Computed values

We ran r2SCAN+rVV10 on C5H7NO5S (space group P21/c, No. 14) and found that its electrons per atom (filled shells, C 2p) is 2.7, its band centre from the valence band top (filled shells, C 2p) is -4.70 eV, its electrons per atom (filled shells, H 1s) is 0.6, its band centre from the valence band top (filled shells, H 1s) is -6.38 eV, its electrons per atom (filled shells, O 2p) is 4.8 and its band centre from the valence band top (filled shells, O 2p) is -3.17 eV.
When Zr2Ti3Sn4 (space group P21/c, No. 14) is calculated with r2SCAN, the mean Bader charge (Zr) is 1.26 e, the mean Bader charge (Ti) is 1.09 e and the mean Bader charge (Sn) is -1.45 e.
We ran r2SCAN on BaRh3Pb6 (space group Cmcm) and found that its electrons per atom (filled shells, Ba 5p) is 5.9, its band centre from the Fermi level (filled shells, Ba 5p) is -14.40 eV, its electrons per atom (filled shells, Rh 4d) is 8.5, its band centre from the Fermi level (filled shells, Rh 4d) is -2.36 eV, its electrons per atom (filled shells, Pb 6s) is 1.6 and its band centre from the Fermi level (filled shells, Pb 6s) is -8.76 eV.
When Zn3SnS2F6 (space group P-3m1) is calculated with r2SCAN, the field gradient Vzz (S) is -3.63 ×10²¹ V/m², the field gradient's asymmetry (S) is 0.00, the quadrupole coupling size (S) is 6.09 MHz, the highest NQR line (S) is 3.04 MHz, the field gradient Vzz (F) is 12.2 ×10²¹ V/m² and the field gradient's asymmetry (F) is 0.32.
We ran r2SCAN on FeSiB (space group C2/m) and found that its magnetic moment is 0.0 μB/atom.
When HfVPd6 (space group P4/mmm, No. 123) is calculated with r2SCAN, the plasma frequency is 3.42 eV, the rms Fermi velocity is 4.95 ×10⁵ m/s, the resistivity times mean free path is 24.1 ×10⁻¹⁶ Ω m², the lowest plasma frequency is 3.23 eV, the highest plasma frequency is 3.50 eV and the resistivity times mean free path along best axis is 22.6 ×10⁻¹⁶ Ω m².
We ran r2SCAN on dhcp cobalt (space group P63/mmc, No. 194) (remark: metallic, and in good metals electrons carry most of the heat) and found that its electronic thermal conductivity by Wiedemann Franz at 300 K (PBEsol) is 280 W/(m K), its bulk over shear modulus is 2.11, its longitudinal sound speed is 6.30 km/s, its transverse sound speed is 3.40 km/s, its mean sound speed is 3.79 km/s, its Debye temperature is 513 K and its minimum lattice thermal conductivity is 1.5 W/(m K). Experimentally, Co (fcc + hcp) has a transverse speed of sound of 2.98 km/s (polycrystal, cast, mixed 33% fcc and 67% hcp). Experimentally, Co (hcp, P63/mmc) has a longitudinal speed of sound of 5730 m/s, or 5.73 km/s (293 K) and a Debye temperature of 445 K.
We ran r2SCAN on PbSnTeO6 (space group P-31c, No. 163) and found that its hole mass (in the ab plane) is 0.90 m_e and its hole mass (along c) is 0.53 m_e.
When ordered BaAl2Ge1.5Si0.5 (space group P-4m2, No. 115) is calculated with r2SCAN, the mean interband ε2 from 800 to 2500 nm is 18.
When BiMnRuO6 (space group P42nm) is calculated with r2SCAN+U, the nearest neighbours (Ru–O) is 1.89 Å, the nearest neighbours (Mn–O) is 1.93 Å and the nearest neighbours (Bi–O) is 2.16 Å.
We ran r2SCAN on MnIr2Zn (space group Fm-3m, No. 225) and found that its absorption of a small sphere in water (400 to 700 nm) is 11 μm²/μm³ and its absorption of a small sphere in water (700 to 1350 nm) is 3.7 μm²/μm³.
We ran r2SCAN+rVV10 on Rb2KAg3Bi2 (space group R-3m, No. 166) and found that its electron density of states mass is 0.51 m_e, its effective density of conduction states at 300 K is 9e+18 per cm³, its distance to the next conduction band is 0.40 eV, its hole mass is 0.89 m_e, its hole density of states mass is 4.9 m_e and its effective density of valence states at 300 K is 2.7e+20 per cm³.
When Zr4Ir3Pt (space group Pm, No. 6) is calculated with r2SCAN, the electrons per atom (filled shells, Zr 4d) is 3.0, the band centre from the Fermi level (filled shells, Zr 4d) is -2.84 eV, the electrons per atom (filled shells, Ir 5d) is 8.0, the band centre from the Fermi level (filled shells, Ir 5d) is -3.04 eV, the electrons per atom (filled shells, Pt 5d) is 8.9 and the band centre from the Fermi level (filled shells, Pt 5d) is -4.06 eV.
When LaMn4O(BO3)3 (space group Cm, No. 8) is calculated with r2SCAN+U, the electrons per atom (filled shells, La 5d) is 1.1, the band centre from the valence band top (filled shells, La 5d) is -3.97 eV, the electrons per atom (filled shells, La 4f) is 0.2, the band centre from the valence band top (filled shells, La 4f) is -2.76 eV, the electrons per atom (filled shells, Mn 3d) is 5.2 and the band centre from the valence band top (filled shells, Mn 3d) is -2.59 eV.
When ordered PdGe0.5Si0.5 (space group P21/m, No. 11) is calculated with r2SCAN, the formation energy is -0.5 eV/atom.
When BaSrMnWO6 (space group F-43m, No. 216) is calculated with HSE06, the theoretical band gap is 3.0 eV.
We ran r2SCAN+rVV10 on Y5SnTe4 (space group I4/m, No. 87) and found that its mean Bader basin volume (Y) is 17.3 Å³, its mean Bader basin volume (Sn) is 42.4 Å³ and its mean Bader basin volume (Te) is 40.9 Å³.
When Rh3P2 (space group P-4m2, No. 115) is calculated with r2SCAN, the permittivity at 633 nm (ε1) is 12 and the permittivity at 633 nm (ε2) is 19.
We ran r2SCAN on Hf2Ti3In3 (space group Immm, No. 71) and found that its shear modulus is 54.2 GPa, its Young's modulus is 138 GPa, its Poisson ratio is 0.27, its density is 8.76 g/cm³, its hydrostatic bulk modulus is 102 GPa and its universal anisotropy index is 1.1.
We ran r2SCAN+rVV10 on Cs3Er2I9 (space group P63/mmc, No. 194) and found that its electron mass (in the ab plane) is 0.80 m_e and its electron mass (along c) is 0.91 m_e.
When UPu4S10 (space group I4/m, No. 87) is calculated with HSE06, the theoretical least direct gap is 1.10 eV.
When V3Fe4Zn (space group R-3m, No. 166) is calculated with r2SCAN, the elastic constant (C11) is 243 GPa, the elastic constant (C12) is 88.7 GPa, the elastic constant (C13) is 54.0 GPa, the elastic constant (C33) is 273 GPa, the elastic constant (C44) is 71.8 GPa and the elastic constant (C14) is -21.9 GPa.
When MnC4H4O4·4H2O (space group P-1) is calculated with HSE06, the theoretical least direct gap is 5.69 eV.
We ran r2SCAN+rVV10 on La3P2Se (space group P-3m1, No. 164) and found that its width of hyperbolic range is 0.00 eV and its mean interband ε2 from 800 to 2500 nm is 3.9.